DFT results

r2SCAN+rVV10 gives C₉H₂₁Bi (Pc, no. 7) a carbon 2p occupation number per atom of 3.3, a barycentre of the filled part of the C 2p band referenced to the valence band edge Ev of -4.80 eV, a bismuth 6s occupation number per atom of 1.7, a barycentre of the filled part of the Bi 6s band referenced to the valence band edge Ev of -8.76 eV, a bismuth 6p occupation number per atom of 2.7 and a barycentre of the filled part of the Bi 6p band referenced to the valence band edge Ev of -1.06 eV.
r2SCAN+rVV10 gives SrLa₄Y₃Se₈ (R-3m, no. 166) a lanthanum 5d occupation number per atom of 2.2, a lanthanum 4f occupation number per atom of 0.2, a normalized first moment of the occupied La 4f projected density of states about EF of -2.32 eV, an yttrium 4d occupation number per atom of 2.1, a selenium 4p occupation number per atom of 4.6 and a normalized first moment of the occupied Se 4p projected density of states about EF of -4.70 eV.
r2SCAN+rVV10 predicts that NiBi3Te (P21/m) has a tellurium 5s occupation number per atom of 1.9, a normalized first moment of the occupied Te 5s projected density of states about EF of -11.00 eV, a tellurium 5p occupation number per atom of 4.3 and a normalized first moment of the occupied Te 5p projected density of states about EF of -2.52 eV.
r2SCAN+rVV10 predicts that SnGe2F6 (C2/c) has a germanium 4p occupation number per atom of 1.0, a barycentre of the filled part of the Ge 4p band referenced to the valence band edge Ev of -3.42 eV, a fluorine 2p occupation number per atom of 5.6 and a barycentre of the filled part of the F 2p band referenced to the valence band edge Ev of -4.26 eV.
r2SCAN predicts that Ba₂Pt₆GeSb (R-3m, no. 166) has a barium 5p occupation number per atom of 6.0, a normalized first moment of the occupied Ba 5p projected density of states about EF of -13.63 eV, a platinum 5d occupation number per atom of 9.2, a normalized first moment of the occupied Pt 5d projected density of states about EF of -3.10 eV, a germanium 4s occupation number per atom of 1.4 and a normalized first moment of the occupied Ge 4s projected density of states about EF of -10.01 eV.
r2SCAN+U gives TlMnF3 (Pm-3m) a thallium 6s occupation number per atom of 1.9, a barycentre of the filled part of the Tl 6s band referenced to the valence band edge Ev of -3.13 eV, a thallium 6p occupation number per atom of 0.5, a barycentre of the filled part of the Tl 6p band referenced to the valence band edge Ev of -4.26 eV, a manganese 3d occupation number per atom of 5.1 and a barycentre of the filled part of the Mn 3d band referenced to the valence band edge Ev of -1.50 eV.
r2SCAN+rVV10 predicts that C₃H₉Cl₂CuNO₂ (P2₁/c, no. 14) has a carbon 2p occupation number per atom of 2.8, a barycentre of the filled part of the C 2p band referenced to the valence band edge Ev of -5.38 eV, an oxygen 2p occupation number per atom of 4.8, a barycentre of the filled part of the O 2p band referenced to the valence band edge Ev of -4.79 eV, a chlorine 3p occupation number per atom of 5.6 and a barycentre of the filled part of the Cl 3p band referenced to the valence band edge Ev of -2.04 eV.
r2SCAN+rVV10 gives Rb₃Au₃Bi₂ (R-3m, no. 166) a bismuth 6p occupation number per atom of 4.1 and a barycentre of the filled part of the Bi 6p band referenced to the valence band edge Ev of -1.63 eV.
r2SCAN gives V5W2Mo4 (C2/m) a vanadium 3d occupation number per atom of 3.9, a normalized first moment of the occupied V 3d projected density of states about EF of -1.47 eV, a tungsten 5d occupation number per atom of 5.0, a normalized first moment of the occupied W 5d projected density of states about EF of -2.62 eV, a molybdenum 4d occupation number per atom of 5.3 and a normalized first moment of the occupied Mo 4d projected density of states about EF of -2.42 eV.
r2SCAN+U predicts that Al4VO7 (Cmcm) has an aluminum 3p occupation number per atom of 0.7, a barycentre of the filled part of the Al 3p band referenced to the valence band edge Ev of -6.52 eV, a vanadium 3d occupation number per atom of 3.4, a barycentre of the filled part of the V 3d band referenced to the valence band edge Ev of -0.78 eV, an oxygen 2p occupation number per atom of 5.2 and a barycentre of the filled part of the O 2p band referenced to the valence band edge Ev of -5.51 eV.
r2SCAN gives Pd8Ga2Te (C2/m) a palladium 4d occupation number per atom of 9.3, a normalized first moment of the occupied Pd 4d projected density of states about EF of -2.81 eV, a gallium 4s occupation number per atom of 1.2, a normalized first moment of the occupied Ga 4s projected density of states about EF of -7.18 eV, a gallium 4p occupation number per atom of 2.0 and a normalized first moment of the occupied Ga 4p projected density of states about EF of -3.81 eV.
r2SCAN gives RbBrO3 (R3m) a rubidium 4p occupation number per atom of 6.0, a barycentre of the filled part of the Rb 4p band referenced to the valence band edge Ev of -8.33 eV, a bromine 4p occupation number per atom of 2.4, a barycentre of the filled part of the Br 4p band referenced to the valence band edge Ev of -5.71 eV, an oxygen 2p occupation number per atom of 4.8 and a barycentre of the filled part of the O 2p band referenced to the valence band edge Ev of -1.92 eV.
r2SCAN gives NaEuBO₃ (C2/m, no. 12) an oxygen 2p occupation number per atom of 5.0 and a barycentre of the filled part of the O 2p band referenced to the valence band edge Ev of -6.40 eV.
r2SCAN predicts that Cs₃TcF₇ (P4/mbm, no. 127) has a cesium 5p occupation number per atom of 5.9, a barycentre of the filled part of the Cs 5p band referenced to the valence band edge Ev of -6.41 eV, a technetium 4d occupation number per atom of 4.5, a barycentre of the filled part of the Tc 4d band referenced to the valence band edge Ev of -3.18 eV, a fluorine 2p occupation number per atom of 5.7 and a barycentre of the filled part of the F 2p band referenced to the valence band edge Ev of -3.56 eV.
r2SCAN predicts that MgAu2Zn (Fm-3m) has a gold 5d occupation number per atom of 9.8, a normalized first moment of the occupied Au 5d projected density of states about EF of -5.09 eV, a zinc 3d occupation number per atom of 10 and a normalized first moment of the occupied Zn 3d projected density of states about EF of -7.79 eV.
r2SCAN+rVV10 predicts that La2HCl3 (C2/m) has a chlorine 3p occupation number per atom of 5.3 and a barycentre of the filled part of the Cl 3p band referenced to the valence band edge Ev of -5.83 eV.
r2SCAN predicts that Co₂NiPd (P4/nmm, no. 129) has a cobalt 3d occupation number per atom of 7.7, a normalized first moment of the occupied Co 3d projected density of states about EF of -2.87 eV, a nickel 3d occupation number per atom of 8.8, a normalized first moment of the occupied Ni 3d projected density of states about EF of -2.40 eV, a palladium 4d occupation number per atom of 9.3 and a normalized first moment of the occupied Pd 4d projected density of states about EF of -3.26 eV.
r2SCAN predicts that Ni₈PdP₂ (P-1, no. 2) has a nickel 3d occupation number per atom of 8.9, a normalized first moment of the occupied Ni 3d projected density of states about EF of -2.02 eV, a palladium 4d occupation number per atom of 9.4, a normalized first moment of the occupied Pd 4d projected density of states about EF of -2.95 eV, a phosphorus 3p occupation number per atom of 3.7 and a normalized first moment of the occupied P 3p projected density of states about EF of -6.01 eV.
r2SCAN+rVV10 predicts that GaSiSe₃ (C2/m, no. 12) has a gallium 4s occupation number per atom of 1.1, a barycentre of the filled part of the Ga 4s band referenced to the valence band edge Ev of -6.04 eV, a gallium 4p occupation number per atom of 1.8, a silicon 3p occupation number per atom of 2.3, a selenium 4p occupation number per atom of 4.4 and a barycentre of the filled part of the Se 4p band referenced to the valence band edge Ev of -2.72 eV.
r2SCAN gives MgZr3N (C2/m) a zirconium 4d occupation number per atom of 3.0, a normalized first moment of the occupied Zr 4d projected density of states about EF of -1.82 eV, a nitrogen 2p occupation number per atom of 4.1 and a normalized first moment of the occupied N 2p projected density of states about EF of -5.05 eV.
r2SCAN predicts that InTaF₆ (R-3m, no. 166) has an indium 5s occupation number per atom of 1.9, a barycentre of the filled part of the In 5s band referenced to the valence band edge Ev of -0.58 eV, an indium 5p occupation number per atom of 0.3, a barycentre of the filled part of the In 5p band referenced to the valence band edge Ev of -4.70 eV, a tantalum 5d occupation number per atom of 2.0 and a barycentre of the filled part of the Ta 5d band referenced to the valence band edge Ev of -5.63 eV.
r2SCAN predicts that InTaO₄ (Pnc2, no. 30) has an oxygen 2p occupation number per atom of 4.9 and a barycentre of the filled part of the O 2p band referenced to the valence band edge Ev of -2.21 eV.
r2SCAN gives Sc₄Nb₂Sn₃N₃ (C2/c, no. 15) a scandium 3d occupation number per atom of 1.8, a normalized first moment of the occupied Sc 3d projected density of states about EF of -3.06 eV, a niobium 4d occupation number per atom of 4.0, a normalized first moment of the occupied Nb 4d projected density of states about EF of -2.92 eV, a tin 5s occupation number per atom of 1.4 and a normalized first moment of the occupied Sn 5s projected density of states about EF of -7.83 eV.
r2SCAN gives Pd₂Cu₅Au₅ (C2/m, no. 12) a palladium 4d occupation number per atom of 9.5, a normalized first moment of the occupied Pd 4d projected density of states about EF of -2.58 eV, a copper 3d occupation number per atom of 9.8, a normalized first moment of the occupied Cu 3d projected density of states about EF of -2.42 eV, a gold 5d occupation number per atom of 9.7 and a normalized first moment of the occupied Au 5d projected density of states about EF of -4.63 eV.
r2SCAN gives Ca₂MgIr₃Ge₄ (P-4m2, no. 115) an iridium 5d occupation number per atom of 8.2, a normalized first moment of the occupied Ir 5d projected density of states about EF of -2.92 eV, a germanium 4s occupation number per atom of 1.5, a normalized first moment of the occupied Ge 4s projected density of states about EF of -9.24 eV, a germanium 4p occupation number per atom of 3.1 and a normalized first moment of the occupied Ge 4p projected density of states about EF of -3.56 eV.
r2SCAN predicts that Co₄Ni₂Rh₃ (C2/m, no. 12) has a cobalt 3d occupation number per atom of 7.7, a normalized first moment of the occupied Co 3d projected density of states about EF of -2.94 eV, a nickel 3d occupation number per atom of 8.8, a normalized first moment of the occupied Ni 3d projected density of states about EF of -2.27 eV, a rhodium 4d occupation number per atom of 8.3 and a normalized first moment of the occupied Rh 4d projected density of states about EF of -3.10 eV.
r2SCAN predicts that LaAgZn (C2/m, no. 12) has a zinc 3d occupation number per atom of 9.9 and a normalized first moment of the occupied Zn 3d projected density of states about EF of -7.33 eV.
r2SCAN predicts that Nb₂Te (C2/m, no. 12) has a niobium 4d occupation number per atom of 4.3, a normalized first moment of the occupied Nb 4d projected density of states about EF of -2.18 eV, a tellurium 5s occupation number per atom of 1.7, a normalized first moment of the occupied Te 5s projected density of states about EF of -12.71 eV, a tellurium 5p occupation number per atom of 4.1 and a normalized first moment of the occupied Te 5p projected density of states about EF of -4.55 eV.
r2SCAN+rVV10 gives (H₃O)Nd(SO₄)₂ (P2₁/c, no. 14) an oxygen 2p occupation number per atom of 4.9 and a barycentre of the filled part of the O 2p band referenced to the valence band edge Ev of -3.07 eV.
r2SCAN predicts that Sc₆AsS₃ (P2₁/m, no. 11) has a sulfur 3p occupation number per atom of 4.7 and a normalized first moment of the occupied S 3p projected density of states about EF of -5.42 eV.
r2SCAN+U predicts that CaTiV(PO₄)₃ (Cc, no. 9) has an oxygen 2p occupation number per atom of 5.0 and a barycentre of the filled part of the O 2p band referenced to the valence band edge Ev of -4.72 eV.
r2SCAN predicts that CsPm(SeO₄)₂ (P-3, no. 147) has a cesium 5p occupation number per atom of 6.0, a barycentre of the filled part of the Cs 5p band referenced to the valence band edge Ev of -5.21 eV, a promethium 5d occupation number per atom of 1.1, a barycentre of the filled part of the Pm 5d band referenced to the valence band edge Ev of -3.02 eV, a selenium 4p occupation number per atom of 1.4 and a barycentre of the filled part of the Se 4p band referenced to the valence band edge Ev of -4.96 eV.